Computed values

| Crystal | Symmetry | System | Method | Remark | Result |
|---|---|---|---|---|---|
| Mo(NH2)I adsorbed on Mo/N-terminated β-Mo2N(001) | - | - | r2SCAN+rVV10//rev-vdW-DF2 | the same calculation in rev-vdW-DF2 missed its lab check; the program warned about an electronic state | formation energy w.r.t. Mo(s) + HI(g) + NH3(g) + H2(g) -2.50 eV |
| amorphous InGaZnO4 of low density (5.53 g/cm³) | - | O atom (bonded to 3 In and 1 Ga; 3.61 Å from the defect) at an O vacancy holding one H (charge -1; as H on metal; the missing O was bonded to 4 In; nearest metals In at 1.9 Å, In at 2.0 Å, In at 2.5 Å, In at 2.7 Å and Ga at 3.6 Å) | HSE06 on r2SCAN geometries | such values missed their lab check; a learned potential made the glass; metals trap two of the electrons, and in HSE06 such forms are almost never as stable as charge +1; includes a lasting rearrangement of the glass | ¹⁷O quadrupole coupling constant (C_Q) 3.06 MHz |
| uncovered (110) face of tungsten | - | N atom (bonded to N, and to 3 W of the surface; one of 2 alike) of intact adsorbed N2, coverage 0.88 per nm² | r2SCAN ΔSCF on r2SCAN+rVV10 geometries | not checked against measurements | N 1s binding energy shift relative to N bonded to N in gas-phase N2, after adding the work function of the adsorbate-free surface -6.44 eV; N 1s core-level shift in the initial-state approximation (referenced to N bonded to N in gas-phase N2, with the pre-adsorption work function added) 0.09 eV; ΔBE_final-state(N 1s) relative to N bonded to N in N2(g) after adding Φ of the adsorbate-free surface -6.53 eV |
| aqueous reaction with reactants H2O2 and GeF3(SiH3) and products H2O and GeF3(OSiH3) | - | undissociated molecules at 1 mol/L in pure water, no explicit solvent | ωB97M-V/C-PCM//B3LYP-D4 | checked against only a few measurements | reaction free energy at 25 °C -401.5 kJ/mol |
| the gas-phase dissociative electron attachment e⁻ + RhF → Rh + F⁻ | - | - | PBE0-D3(BJ)//ωB97X-D3(BJ) | not checked against measurements; a ground state's spin is unsure; an atom's spin-orbit lowering may be too small | 0 K thermochemical threshold energy 0.63 eV |
| gaseous RuS⁺ | - | sextet, cation of: ruthenium monosulfide | B2GP-PLYP-D3(BJ)//ωB97X-D3(BJ) | the doublet is spin-contaminated, so the true gap may differ much; a ground state's spin is unsure | electronic spin-splitting energy, E(S = 1/2) − E(S = 5/2) 0.70 eV |
| TiCl3(NH3)(g) dissociating to TiCl3(g) and NH3(g) | - | - | r2SCAN-D4//ωB97X-D3(BJ) | not checked against measurements | bond dissociation energy at 0 K 1.16 eV |
| cubic GaAs | - | La substitutional on Ga, neutral, La relaxed off the site, 1e20 defects/cm³ | HSE06 (partly with r2SCAN force constants) + T-matrix and Boltzmann transport | the same calculation in r2SCAN missed its lab check; from a small supercell, whose images affect the defect strongly; rough, as an atom is too loosely held to be harmonic | phonon thermal conductivity at 300 K with the defect's mass mismatch but unchanged force constants 34.4 W/m-K; phonon thermal conductivity at 300 K with defect-induced force-constant changes but no mass difference 18.1 W/m-K |
| clean NiAl(110) slab | - | Cl atom (bonded to Al and 2 Ni of the surface) of reacted SOCl2 (split into OS (on Al and Ni) and 2 × Cl (on Al and Ni)), coverage 1.08 per nm² | RPBE ΔSCF on r2SCAN+rVV10 geometries | not checked against measurements; other products may be lower | Cl 2p3/2 XPS chemical shift referenced to Cl bonded to S in the free SOCl2 molecule after addition of the adsorbate-free surface's work function -2.82 eV |
| silicon-alloyed HfO2 in the tetragonal P42/nmc structure with the solute occupying 12.5% of cation positions and filling one by one the adjacent cation layers stacked along the a axis of the polar cell | - | stress-free, Hf28Si4O64 cell | DFT-LDA | the same calculation in r2SCAN+rVV10 missed its lab check; the tetragonal cell is distorted, and is tetragonal only on average | ΔE relative to the polar Pca2_1 phase -13.6 meV per formula unit |
| the gas-phase dissociative ionization e⁻ + Co(CO)2(NO)(OH2) → Co(CO)2(OH2) + NO⁺ + 2 e⁻ | - | - | PBE0-D3(BJ)//ωB97X-D3(BJ) | not checked against measurements | 0 K thermochemical threshold energy 11.49 eV |
| Ta2O5 (amorphous) | - | one Ar atom, at one cell's bottleneck, in a ring of 5 Ta and 5 O atoms, centred 1.9 Å from the nearest atom of the undisturbed glass, closest contact Ar to O 2.65 Å | rev-vdW-DF2 on r2SCAN+rVV10 geometries | not checked against measurements; a learned potential made the glass | bottleneck energy of the easiest permeation path through the glass, relative to the permeant in vacuum 1.62 eV; E_TS − E_min for diffusion (TS: highest point of the easiest path through the glass, min: lowest-energy site) 1.50 eV |
| wurtzite-structure GaN containing 4.17 at.% beryllium and 4.17 at.% tin relative to total cations | - | stress-free, one quasi-random Ga44Be2Sn2N48 cell, single domain | r2SCAN meta-GGA | the same calculation in r2SCAN+rVV10 missed its lab check | piezoelectric modulus d33 2.5 pm/V; piezoelectric modulus d31 -1.3 pm/V; piezoelectric modulus d15 -2.8 pm/V; thin-film piezoelectric coefficient d33,f along c, substrate-clamped 1.87 pm/V |
| a free-standing (111) film of 5 cation layers cut from cubic (fluorite, Fm-3m) CeO2 | - | bare | r2SCAN+rVV10 | not checked against measurements; the k-mesh can miss a band edge | average bulk-based EA of the two surfaces 4.50 eV |
| amorphous In-Zn mixed oxide with a molar In-to-Zn ratio of 1:5 | - | Zn atom (bonded to 4 O; 2.83 Å from the defect) at interstitial H (charge +1; as a hydroxyl; nearest metals Zn at 2.5 Å, Zn at 2.5 Å, Zn at 2.6 Å, Zn at 2.7 Å and Zn at 2.8 Å) | HSE06 on r2SCAN geometries | such values missed their lab check; a learned potential made the glass; includes a lasting rearrangement of the glass | ⁶⁷Zn NQCC (C_Q) 19.7 MHz |
| α-AlF3(01-12) plus one AlF3 unit | - | reaction Al(py)2* + 3 F* → AlF3(py)2(g) (py = pyridine) at the added Al atom (originally bonded to 5 F), 1.92 nm² cell | ωB97M-V//r2SCAN+rVV10 | not checked against measurements; a state may be metastable; crowded by its periodic images | etch product desorption energy 3.75 eV |
| Nb2O5 (amorphous) | - | reaction Nb-O + H2O → Nb-OH + H-O of one molecule with one Nb-O bond, at one 2 Å bond picked as typical, with the attacked Nb bonded to 6 O, and the leaving O to 2 Nb at an angle of 163° to the bond | r2SCAN+rVV10 | barely checked against measurements; a learned potential made the glass; other bonds change too; probably about 0.2 eV too low, to judge by coupled cluster on molecules; the search is unsure in glasses with a metal; the attacked bond doesn't fully break | reaction barrier measured from the free molecule and the empty glass 0.46 eV |
| the reaction AlCl2* → AlCl* + Cl* on Mo(111) | - | - | rev-vdW-DF2 | this method puts whole depositions too far uphill | Δ_rE for separately adsorbed species -0.28 eV |
| gas-phase reaction AlH3(NMe3) → AlH3 + NMe3 | - | - | a collision-limit estimate on ωB97M(2)//PBE0-D3(BJ) | not checked against measurements | log10 of an upper bound on the high-pressure rate constant in s⁻¹ at 200 °C 2.7; log10 of an upper bound on the high-pressure rate constant in s⁻¹ at 300 °C 5.3; log10 of an upper bound on the high-pressure rate constant in s⁻¹ at 400 °C 7.0 |
| Si-O bond breaking by F⁻(aq) in SiO2 modeled as a SiF3-OSiH3 cluster | - | 3 further explicit waters, etchant at 1 mol/L, associative path | PBE0-D3(BJ)/SMD//B3LYP-D4 | this method missed its lab check; rough, as its top isn't a saddle | Gibbs free energy of activation ΔG‡ at 25 °C for the greatest climb from the reactants or any previously reached minimum 50.8 kJ/mol; log10 k (Eyring, per bond, k in s⁻¹, 25 °C, 1 M etchant) 3.9 |
| CH3NCHC adsorbate on the Co/Si-terminated CoSi(100) facet | - | - | RPBE//rev-vdW-DF2 | the same calculation in rev-vdW-DF2 missed its lab check | formation energy E_f with respect to gaseous CH4, NH3 and H2 4.32 eV |
| Ni5La2C3 | P4/mbm, no. 127 | r2SCAN structure | HSE06 + Boltzmann transport with a constant relaxation time | the same calculation in r2SCAN missed its lab check on Hall coefficients for a constant mean free path | ordinary low-field Hall coefficient R_H for B ∥ a at 295 K (negative for electrons) 21.2 ×10⁻¹⁰ m³/C; ordinary Hall coefficient R_0 in the low-field limit (T = 295 K, H ∥ c, negative for electrons) 71.3 ×10⁻¹⁰ m³/C; direction-averaged ordinary low-field Hall coefficient R_H at 295 K (negative for electrons) 37.9 ×10⁻¹⁰ m³/C |
| Cu5 cluster adsorbed on monolayer MoSe2 | - | unreacted with the surface | r2SCAN+rVV10 | this method missed its lab check | energy of the heaped or upright form less the flat-lying form 0.01 eV |
| the reaction SiClI* → SiI* + Cl* on Si-terminated CoSi2(111) | - | - | RPBE//rev-vdW-DF2 | - | forward activation barrier from the adsorbed reactant 0.69 eV |
| amorphous HfO2 with 6.7 OH/nm² | - | reaction [C4H10N]* + HfCp(NMe2)3 → NMe2* + [C4H10N]Hf(C5H5)(NMe2)2 (HfCp(NMe2)3 = (cyclopentadienyl)tris(dimethylamido)hafnium) at a full inhibitor layer of butylamine (bound by BuNH2 + OH* → C4H10N* + H2O; 4.2 per nm²), less one molecule per cell,, 1.19 nm² cell | r2SCAN+rVV10 | not checked against measurements; from a constrained structure, not a true saddle; one patch of a glass that a learned potential made; the constraint may raise the top | transition-state energy relative to the separated reactants 0.48 eV; activation energy from the adsorbed state 1.29 eV |
| the aqueous cleavage of the Al-O bond of [C2H8AlO8]⁺ (SMILES O=C1[O][Al+:1](<-[OH2])(<-[OH2])(<-[OH2])(<-[OH2:2])[O]C1=O, between its mapped atoms) by water | - | 3 further explicit waters, in pure water, water exchange | DLPNO-CCSD(T)/CBS//B3LYP-D4 plus ωB97M-V/SMD solvation | this method missed its lab check; the change with temperature is unreliable; ωB97M-V's barriers on metals are below measured ones | log10(k_Eyring/s⁻¹) per bond at 80 °C in pure water 7.4; log10(k_Eyring/s⁻¹) per bond at 160 °C in pure water 6.9 |
| Ti(CH3)Cp adsorbed on Si-terminated TiSi(210) (axes b < c < a) | - | - | optB88-vdW//rev-vdW-DF2 | the same calculation in rev-vdW-DF2 missed its lab check | formation energy with Ti(s), CH4(g) and H2(g) as reference states 3.91 eV |
| disordered RuO2 layer on Ru(0001), with 3.8 OH per nm² (a model of ruthenium's native oxide) | - | reaction Ru(tmm)(CO)3 → Ru(tmm)(CO)2* + CO* (and then CO leaves to the gas; Ru(tmm)(CO)3 = tricarbonyl(trimethylenemethane)ruthenium), 1.57 nm² cell, gas at 10 Pa | transition-state theory on optB88-vdW//r2SCAN+rVV10 | r2SCAN+rVV10 missed its lab check on sticking probabilities; an upper limit; includes a change of the surface's moments; its electronic state is in doubt; one patch of a glass that a learned potential made; the adsorbed molecule has a nearly broken bond | log10 of the net rate per site in s⁻¹ at 150 °C, ignoring competing reactions -5.6; log10 of the net rate per site in s⁻¹ at 250 °C, ignoring competing reactions -4.5; log10 of the net rate per site in s⁻¹ at 350 °C, ignoring competing reactions -3.9; log10 of the net rate per site in s⁻¹ at 450 °C, ignoring competing reactions -3.5 |
| a-InGaZnO (In:Ga:Zn = 4:1:1) | - | interstitial H (charge 0; as H on metal; nearest metals Zn at 1.7 Å, In at 2.5 Å, In at 2.7 Å, Zn at 2.9 Å and In at 3.1 Å) | HSE06 on r2SCAN geometries | not checked against measurements; a learned potential made the glass; the structure isn't a minimum in HSE06; this form is never the stable one in HSE06 | square root of the second central moment of the full EPR spectrum due to In, Ga and H hyperfine interactions 22.5 mT; RMS field spread σ_B of the whole In, Ga and H EPR hyperfine pattern about its center of gravity (largest single-nucleus contribution excluded) 14.3 mT; normalized participation ratio of the spin density (~170-atom cell) 0.027 |
| an isolated pair of neutral Mn and Hf atoms | - | lowest electronic state found, head-on collision, by centre-of-mass energy | scalar-relativistic MP2 | not checked against measurements; lacks spin-orbit coupling, which matters here; less sure, as one determinant describes the pair poorly; far from CCSD(T), as second order isn't enough | minimum interatomic separation R_min in a collision at 3 eV 1.441 angstrom; minimum interatomic separation R_min in a collision at 10 eV 1.359 angstrom; minimum interatomic separation R_min in a collision at 30 eV 1.225 angstrom |
| α-cristobalite SiO2(101) with 4.9 single silanols per nm² | - | C atom (bonded to 3 H and Al; one of 2 alike) of intact adsorbed AlHMe2, coverage 0.61 per nm² | r2SCAN ΔSCF on r2SCAN+rVV10 geometries | not checked against measurements | core-level C 1s binding-energy shift (relative to C bonded to 3 H and Al in gaseous AlHMe2) -1.02 eV; initial-state part of the C 1s shift (relative to C bonded to 3 H and Al in gaseous AlHMe2) -0.27 eV; final-state (screening) part of the C 1s shift (relative to C bonded to 3 H and Al in gaseous AlHMe2) -0.75 eV |
| lone Ru adatom on 1.5% biaxially compressed Rh(111) | - | - | RPBE | not checked against measurements | activation energy for adatom hopping along the easiest direction 0.151 eV |